Calculated properties

orthorhombic ordered Sr0.5Ca1.5Sn in Pmc2_1 / r2SCAN / cell volume per atom: 34 A^3/atom
monoclinic Rb2S6U2Zr in C2/m / r2SCAN+rVV10 / cell volume per atom: 29 A^3/atom
tetragonal BaNi2S3 in P4_12_12 / r2SCAN / cell volume per atom: 21 A^3/atom
tetragonal IrS2Y3 in I4/mmm / r2SCAN / cell volume per atom: 22 A^3/atom